[r2SCAN+rVV10] amorphous Al2O3 surface with F at an areal density of 7.2 atoms/nm², surface Al atom (bonded to F and 4 O, and to F of the adsorbate; 1.9 Å below the adsorbate-free surface's top heavy atom) beside intact adsorbed hexafluorobutadiene, θ = 0.90 nm⁻² (remark: one small patch, and a learned potential made the glass; the surface is metastable, as it has a lower form): interatomic distance between bonded Al and F atoms = 1.80 angstrom, minimum bond distance r_min(Al–O) = 1.83 angstrom, distance from Al to its farthest bonded O neighbor = 1.99 angstrom, d(Al–F_ads) = 2.03 angstrom
[r2SCAN on r2SCAN+rVV10 geometries] a free-standing (111) film of 6 cation layers cut from polar orthorhombic (Pca21) ZrO2, polar axis c, with 1 × (OH⁻ added on the positive face and H⁺ added on the negative face) per 46 Å² cell (remark: not checked against measurements): surface formation energy (mean of both faces, relative to the crystal and free H2O at 0 K) = 1.0 J m-2, E_form from bulk monoclinic P21/c and free molecular H2O at 0 K = 279.4 meV per cation, relative energy of the parent bulk polymorph, referenced to bulk monoclinic P21/c = 50.0 meV per cation, E_ads per charge pair put on the faces of the bare film by taking up H2O (negative if favourable) = -2.350 eV
[PBEsol ΔSCF on r2SCAN+rVV10 geometries] zinc-blende ZnS(110), with one H2S for each top Zn, a third of them split into SH and H, Cl atom (in Cl3Ti; bonded to Ti; one of 3 alike) of the adsorbed product of the step S-H* + TiCl4 → S-TiCl3* + HCl, coverage 0.82 per nm² (remark: its lab check passed, but had no case like this; the surface is metastable, as it has a lower form; the product may have lower forms): binding energy E_b of the chlorine 2p3/2 level with respect to the vacuum level of the surface without adsorbates (calibrated to one measured line) = 203.86 eV
[r²SCAN] ScAl7N8 [Cm], Ba on Al's site, an ordered alloy, on the 2a site with 4 N neighbours at a mean 1.91 Å: net atomic charge of Ba from Bader analysis, defect charge state -1 = 1.28 e
[r²SCAN] a-In–Ga–Zn–O with cation ratio In:Ga:Zn = 1:4:1, O atom (bonded to 1 In and 2 Ga; 3.26 Å from the defect) at interstitial H (charge -1; as a hydroxyl; nearest metals Ga at 2.4 Å, Zn at 2.4 Å, Ga at 2.5 Å, Ga at 2.5 Å and In at 2.8 Å) (remark: not checked against measurements; a learned potential made the glass; metals trap two of the electrons, and in HSE06 such forms are almost never as stable as charge +1; without the cell's charged background, about 0.2 eV higher per unit of positive charge; with the core hole its sign may differ): O 1s BE shift (initial state only) vs. mean O BE of the defect-free film = -0.32 eV, O 1s binding energy shift without final-state effects, relative to the same atom in the absence of the defect = -0.23 eV
[r2SCAN ΔSCF on r2SCAN+rVV10 geometries] bare Rh(111), C atom (bonded to 3 H and N; one of 9 alike) of intact adsorbed Ta(NMe2)5, coverage 1.01 per nm² (remark: not checked against measurements; at best metastable, as a reacted form is lower; the hole is probably overscreened in this small cell; a charge-transfer final state, so the main line may lie higher): C 1s XPS chemical shift vs. C bonded to 3 H and N in gas-phase Ta[N(CH3)2]5 (adsorbate-free surface work function added) = 0.15 eV
[r2SCAN on HSE06 geometries] 4H-SiC, sulfur-carbon pair (S_C–C_i), 4H polytype, charge +1, spin 1/2, on the hexagonal site of C, about C1 symmetry, nucleus: S with 4 Si at 2.14 to 2.20 Å, part of the defect, 2.68 Å from the atom with the most spin (remark: the isotropic part lacks core polarization): A_iso(³³S) = 23.8 MHz, anisotropic ³³S hyperfine parameter b (A∥ = a + 2b) = 1.76 MHz
[rev-vdW-DF2] N2H4 adsorbed on Ru(0001) precovered with 1.9 chd per nm², 1.59 nm² cell, chd: 1,3-cyclohexadiene: q_ads (Bader) = 0.13 e, work-function difference between the surface with and without the adsorbate = -0.21 eV, harmonic ν_max of the adsorbate = 3340 cm-1
[r²SCAN] Cu at the symmetric Σ9 (114)[1-10] tilt GB in W (bcc), on W sites, solute coverage 1.17 atoms/nm²: d_min(Cu-W) = 2.54 angstrom, Bader charge of the Cu solute = -0.60 e, grain boundary expansion relative to the clean boundary, measured along the boundary normal = -0.09 angstrom
[rev-vdW-DF2] reaction MoH2(cyclo[CCHCHCHCH])(Cp)* → MoH2(Cp)* + cyclo[CCHCHCHCH]* on Mo/Si-terminated tetragonal MoSi2(110): Mo-C bond length in the transition state (breaking bond) = 3.23 angstrom, abs(ν_imag) at the TS, rigid slab = 70 cm-1, transition-state net Bader charge of the adsorbate = -1.57 e, ZPE difference between transition state and initial state = -0.07 eV
[LAK with a full core hole on r2SCAN geometries] amorphous Ga-Zn oxide (Ga:Zn = 1:1), O atom (neighbours Ga at 1.85 Å (which has 4 O), Ga at 1.94 Å (4 O), Ga at 2.00 Å (5 O), Zn at 2.13 Å (4 O); 3.28 Å from the defect) at an O vacancy (charge +2; the missing O was bonded to 2 Ga and 1 Zn; nearest metals Ga at 2.7 Å, Ga at 3.2 Å, Ga at 3.3 Å, Zn at 3.4 Å and Ga at 3.5 Å) (remark: such values missed their lab check; a learned potential made the glass; includes a lasting rearrangement of the glass): shift in the O K-edge absorption threshold with respect to the same atom without the defect = -0.19 eV, O K-edge absorption centroid shift relative to the same atom without the defect = 0.53 eV
[r²SCAN] rhombohedral LaAlO3 [#167], nitrogen substitutional on oxygen (N_O), total magnetic moment 1 μB for q = +4 and 0 μB for q = +3 (remark: it has rearranged away from the named sites; one charge would lose its carrier to a band; from an extrapolated curve; such values missed their lab check): Franck–Condon relaxation energy in charge state +4 after a vertical transition from charge state +3 = 1.15 eV, Huang–Rhys S of the final charge state +4 after a vertical transition at the geometry of charge state +3 = 33
[optB88-vdW//rev-vdW-DF2] SiClN(CH3)2* → N(CH3)2* + SiCl* on Si/Ti-terminated Ti5Si3(0001) (remark: not checked against measurements; the program warned about an electronic state): Δ_rE for separately adsorbed species = 0.32 eV
[r2SCAN on HSE06 geometries] diamond cubic Si, boron-tellurium pair (B_Si–Te_Si), charge 0, spin 1/2, about Cs symmetry, nucleus: Te with 1 B at 2.40 Å and 3 Si at 2.64 to 2.66 Å, part of the defect, 2.66 Å from the atom with the most spin (remark: the cell is far too small for this state; sensitive to the k-mesh): net unpaired spin inside the atomic Voronoi polyhedron = 0.008 electrons
[HSE06 on r2SCAN+rVV10 geometries] antipolar orthorhombic (Pbca) Hf0.5Zr0.5O2 with Ba on 6.25% of the cation sites and W on 6.25% of the cation sites, stress-free, one quasi-random Hf14Zr14Ba2W2O64 cell (remark: not checked against measurements): energy difference from the polar Pca2_1 phase, E − E(Pca2_1) = 1.3 meV per formula unit
[RPBE ΔSCF on r2SCAN+rVV10 geometries] clean Ir(111) surface, C atom (in C8H20N2Si; bonded to 3 H and C; one of 4 alike) of reacted SiH2(NEt2)2 (split into C8H20N2Si (on Ir) and 2 × H (on Ir)), θ = 0.63 nm⁻² (remark: its lab check passed, but had no case like this; other products may be lower; a charge-transfer final state, so the main line may lie higher): C 1s binding energy (referenced to the Fermi level, calibrated to one measured line) = 284.87 eV